First-principles data

formula; space group; case; theory; remark; result
gaseous Te(tBu)⁺; -; triplet, cation of: (tert-butyl)tellurium; ωB97X-D3(BJ); -; "Hirshfeld atomic charge of Te 0.70 e; t-butyl Hirshfeld charge 0.29 e; spin population (Hirshfeld) of the tellurium atom 1.87; Hirshfeld spin population on the tert-butyl ligand 0.13"
otherwise H-covered Si(110); -; band of the P-H stretch of PH2 bonded to Si (2 modes per cell) at the reacting site after the step PH3(g) → PH2* + H* (at two bonded surface atoms (bare Si and bare Si)), 1.3 nm² cell; r²SCAN+rVV10; "not checked against measurements; this method's intensities are noisy on Si and Ge, and weak ones by twofold or more; the product may have lower forms"; infrared intensity I_⊥ (per cell, field perpendicular to the surface plane) 0.8 km/mol
underdense amorphous InGaZnO4 of density 4.75 g/cm³; -; O atom (bonded to 2 In and 1 Zn at 1.96 to 2.08 Å), quenched sample no. 5, free of defects; r2SCAN; "such values missed their lab check; a learned potential made the glass"; "NQCC C_Q for ¹⁷O 4.31 MHz; electric-field-gradient (EFG) asymmetry η 0.57"
gaseous BrF2; -; name: bromine difluoride; r²SCAN-D4//ωB97X-D3(BJ); not checked against measurements; "vertical ionization energy 11.68 eV; adiabatic ionization energy 10.76 eV; vertical electron affinity EA_v 3.35 eV; EA (adiabatic) 4.31 eV; E(neutral) − E(anion) at the anion's equilibrium geometry 4.42 eV"
transition state 3 in the aqueous-phase Si–N scission of the SiCN model cluster Si(CH3)(NH2)2-NHSiH3 by HF; -; "3 further explicit waters, etchant at 1 mol/L, associative path; at this point: 2 H transfers"; B3LYP-D4/C-PCM; -; "silicon–nitrogen separation along the bond to the leaving group 1.739 Å; imaginary-mode frequency ν_i (magnitude) 831 cm-1"
the aqueous equilibrium [PdCl2(H2O)2] + Cl⁻ ⇌ [PdCl3(H2O)]⁻ + H2O; -; -; r²SCAN-D4/SMD//B3LYP-D4 with no outer waters; "the same calculation in ωB97M-V/SMD missed its lab check; the method's mean absolute error on like measurements is 8.8 log units"; log stability constant (log₁₀ K) at 25 °C 10.7
polar orthorhombic (Pca21) Hf0.5Zr0.5O2 with Sm on 12.5% of the cation sites and compensating vacancies on 3.12% of the O sites; -; zero stress, single Hf14Zr14Sm4O62 SQS, homogeneous polarization switching via the tetragonal phase; HSE06 on r²SCAN+rVV10 geometries; "not checked against measurements; the polar phase is strongly distorted; the tetragonal structure is distorted; the reversed state isn't stable"; barrier to the t-phase 11.8 meV per formula unit
bare TiO2 anatase (101) surface; -; Mo atom (bonded to 2 O and 2 Cl, and to O of the surface) of intact adsorbed MoO2Cl2, adsorption density 0.86 nm⁻²; r²SCAN on r²SCAN+rVV10 geometries; partly dissociated, with a bond stretched by over 18%; ground-state q_Bader(Mo) 2.58 e
CaF2(111) facet; -; ligand transfer F* + SiCl4 → Cl* + SiFCl3, which hands Cl to a top Ca atom (originally bonded to 7 F), surface area of 1.52 nm² per cell; transition-state theory on RPBE//r²SCAN+rVV10; "r2SCAN+rVV10 missed its lab check on barriers; this method's largest rise lies between other states"; "log10 of the rate in s⁻¹ at which a free site reacts over the barrier with the gas at 1 Torr, 150 °C -13.4; log10 of the rate in s⁻¹ at which a free site reacts over the barrier with the gas at 1 Torr, 250 °C -10.6; log10 of the rate in s⁻¹ at which a free site reacts over the barrier with the gas at 1 Torr, 350 °C -8.7"
hydrolytic B-O cleavage of B(OH)2-OSi(OH)3 (a cluster representing borosilicate glass) by aqueous acid (H3O⁺); -; no further explicit waters, etchant at 1 mol/L, associative path; PBE0-D3(BJ)/SMD//B3LYP-D4; "this method missed its lab check; in ωB97M-V/SMD it lies below a neighboring minimum, so is no barrier from that side; with so few waters the separated reactants lie too high, so the etchant seems too reactive"; Gibbs energy at 25 °C of the second transition state, where the boron–oxygen bond breaks, referenced to infinitely separated reactants 49.6 kJ mol⁻¹
non-crystalline In-Zn oxide of metal composition In:Zn = 5:1; -; "O atom (bonded to 3 In; 2.45 Å from the defect) at an O vacancy (charge 0; the missing O was bonded to 4 In; nearest metals In at 1.8 Å, In at 2.0 Å, In at 2.8 Å, In at 2.8 Å and In at 3.7 Å)"; r2SCAN; "such values missed their lab check; a learned potential made the glass; the structure isn't a minimum in HSE06; it may ionize in a larger cell; includes a lasting rearrangement of the glass"; "NQCC C_Q for ¹⁷O 4.09 MHz; electric-field-gradient (EFG) asymmetry η 0.28"
the reaction CH2CH* → CH2* + CH* on Si-terminated NiSi2(111); -; -; rev-vdW-DF2; not checked against measurements; Δ_rE for separately adsorbed species 1.00 eV
amorphous In-Ga oxide (In:Ga = 3:1); -; "Ga atom (bonded to 4 O; to 5 O without the defect; 3.27 Å from the defect) at an O vacancy holding one H (charge +1; as H on metal; the missing O was bonded to 4 In; nearest metals In at 2.1 Å, In at 2.2 Å, In at 2.3 Å, In at 3.0 Å and Ga at 3.3 Å)"; LAK on r²SCAN geometries; "such values missed their lab check; a learned potential made the glass; the sign means little, as η is near 1"; C_Q (e²qQ/h) of ⁷¹Ga 14.0 MHz
sinoite (disilicon dinitride oxide); -; O monovacancy, N↑ − N↓ equivalent to 1 μB at q = +1 and 0 μB at q = 0; HSE06; "one charge is never the lowest (negative U); such barriers missed their lab check, and real ones can be far lower"; "classical thermal barrier for hole capture from the 1D configuration-coordinate model, starting charge state 0 0.03 eV; Marcus barrier for hole capture in charge state 0 0.05 eV"
CuAl2 (copper dialuminide); I4/mcm, No. 140; interstitial S diffusion, highest TS for 3D diffusion, S coordination: 4 Al + 2 Cu, off-lattice host Al; r2SCAN; rough, from a coarse k-mesh; trace of the relaxation volume tensor 26.0 Å³
Ti2N (dititanium nitride); P4_2/mnm, No. 136; C interstitial, lowest-energy site, C referenced to CH4 with H2 as by-product; RPBE on rescaled r²SCAN geometries; "not checked against measurements; the lowest interstitial has a host atom off its site, which may take a high barrier to reach; in the undisturbed crystal it would dissolve less, bind to vacancies much more strongly and perhaps move faster"; "solution energy without ZPE correction 1.04 eV; solution energy E_sol with r²SCAN ZPE 0.50 eV"
gas-phase reaction AsH2(NH2) → AsH2 + NH2; -; -; r²SCAN-D4//PBE0-D3(BJ); not checked against measurements; bond dissociation energy at 298 K (as an enthalpy) 250.4 kJ mol⁻¹
short-circuited CoAl(001)/wz-Al0.67Sc0.33N(0001)/CoAl(001) heterostructure with each electrode terminated by its Al plane; -; single-domain ordered alloy film of 8 cation planes, less abundant cation in zigzag chains, atomically sharp contacts to CsCl-type CoAl strained to the film; PBEsol on r²SCAN+rVV10 geometries; "the same calculation in HSE06 missed its lab check; sensitive to spin"; "electron SBH at the interface on the tail side of the polarization vector 0.43 eV; φ_Bn at the interface where P points from the film into the electrode 1.23 eV; depth of the valence-band maximum below the electrode Fermi level (P away from the interface) 2.47 eV; p-type SBH (polarization into the interface) 1.67 eV"
wurtzite Al0.67Sc0.33N with Hf on 6.25% of the cation sites and compensating vacancies on 2.08% of the cation sites; -; stress-free, one quasi-random Al28Sc16Hf3N48 cell, uniform polarization reversal through the layered hexagonal structure; PBEsol; not checked against measurements; "energy barrier for polarization reversal 31.0 meV per formula unit; end-point energy difference of the switching path (final minus initial) at fixed dopant arrangement 4.3 meV per formula unit; spontaneous polarisation along c, taken as half the switched charge 88.5 μC cm⁻²"
gas-phase dissociation SnH3(iPr) → SnH3 + iPr; -; -; PBE0-D3(BJ)//ωB97X-D3(BJ); not checked against measurements; bond dissociation energy (BDE) at 0 K 2.44 eV
gaseous GeCl2(OtBu); -; name: (tert-butoxo)dichlorogermanium; binary-encounter-Bethe (BEB) theory on Hartree-Fock orbitals with an ωB97M-V threshold; not checked against measurements; "total cross section for ionization by electron impact at 10 eV 0.108 Å²; total cross section for ionization by electron impact at 12 eV 0.305 Å²; total cross section for ionization by electron impact at 15 eV 1.79 Å²; total cross section for ionization by electron impact at 20 eV 6.27 Å²; total cross section for ionization by electron impact at 30 eV 13.0 Å²; total cross section for ionization by electron impact at 50 eV 18.8 Å²"
amorphous In-Ga-Zn-O (In:Ga:Zn = 3:1:2); -; In atom (bonded to 6 O at 2.14 to 2.24 Å), quenched sample no. 2, free of defects; HSE06 on r²SCAN geometries; "such values missed their lab check, which had only other elements; a learned potential made the glass"; quadrupole coupling constant C_Q of ¹¹⁵In 145 MHz
HfO2 (hafnia); Pca2_1, No. 29; substitutional Pd impurity at the Hf site; DD-RSH-CAM; -; "nearest-neighbour Pd–O distance, charge state -1 2.00 Å; off-centre displacement of the Pd atom at charge -1 0.28 Å; nearest-neighbour Pd–O distance, charge state -2 2.13 Å; off-centre displacement of the Pd atom at charge -2 0.24 Å; nearest-neighbour Pd–O distance, charge state -3 2.12 Å; off-centre displacement of the Pd atom at charge -3 0.35 Å"
the reaction chain-C6* → CCCCC* + C* on Si-terminated IrSi(011) (axes b < a < c); -; chain-C6: a chain of bare carbon atoms; harmonic transition-state theory on rev-vdW-DF2; this method missed its lab check on barriers; "log10(k_f/s⁻¹) at 200 °C -7.9; log10(k_f/s⁻¹) at 300 °C -4.3; log10(k_f/s⁻¹) at 400 °C -1.8; base-10 logarithm of the per-site reverse rate constant in s⁻¹ at 300 °C and unit coverages 5.5"
Ge4Se3S; P-1; interstitial B, an ordered alloy; DD-RSH-CAM; "a lower state may be missing; this method missed its lab check"; "transition level ε(+3/+1) measured from the VBM 0.36 eV; transition level ε(+3/+1) measured down from the CBM 1.06 eV; transition level ε(+1/−2) measured from the VBM 0.91 eV; transition level ε(+1/−2) measured down from the CBM 0.51 eV; transition level ε(−2/−3) measured from the VBM 1.05 eV; transition level ε(−2/−3) measured down from the CBM 0.38 eV"
Si2CN4; Aea2; B on N's site, on the 8b site with 1 C neighbours at a mean 1.21 Å; r2SCAN; -; "Bader charge on B for defect charge state q = +2 1.05 e; Bader charge on B for defect charge state q = +1 0.70 e; Bader charge on B for defect charge state q = 0 0.18 e; Bader charge on B for defect charge state q = -1 -0.05 e; Bader charge on B for defect charge state q = -2 -0.51 e"
polar orthorhombic (Pca21) HfO2 with Ce on 18.8% of the cation sites; -; stress-free, one quasi-random Hf26Ce6O64 cell; r2SCAN; not checked against measurements; tr(ε_∞)/3 5.14
Mo native oxide, modeled as a-MoO3 with 4.1 OH/nm²; -; reaction O-H* + RuO4 → O-RuO3(OH)*, A = 1.46 nm² per cell; rev-vdW-DF2//r²SCAN+rVV10; "r2SCAN+rVV10 missed its lab check on barriers; from a constrained structure, not a true saddle; one patch of a glass that a learned potential made"; "surface reaction barrier starting from the adsorbed state 0.81 eV; transition-state energy referenced to the reactants at infinite separation 0.45 eV"
InF3(01-12); -; 1.17 nm² cell; HSE06-D3(BJ)//r²SCAN+rVV10; -; "valence band maximum of the slab relative to vacuum -10.73 eV; lowest empty electronic level of the slab, measured from vacuum -4.55 eV"
Ni + Tl system (two neutral atoms in free space); -; energy: CM frame, scattering: classical, potential: repulsive part, state: lowest found; scalar-relativistic CCSD(T); "not checked against measurements; less sure, as one determinant describes the pair poorly"; "momentum transfer cross-section σ_mt at a collision energy of 100 eV 4.70 Å²; momentum transfer cross-section σ_mt at a collision energy of 300 eV 3.00 Å²"
Ta in place of Nb at the 180° domain wall on (11-20) in R3c LiNbO3; -; the Y wall, charge 0, defect at (0, 0, 0) of the non-polar parent's rhombohedral cell, one defect per 82 Å² of wall; PBEsol on r²SCAN+rVV10 geometries; not checked against measurements; "domain-wall binding energy of the defect (positive = bound) 0.033 eV; abs(ΔE) between the two domains 0.001 eV"
gas-phase dissociation BMe3(NCMe)⁺ → BMe3⁺ + MeCN; -; NCMe: acetonitrile; ωB97M-V//ωB97X-D3(BJ); not checked against measurements; reaction energy for dissociation at 0 K 1.75 eV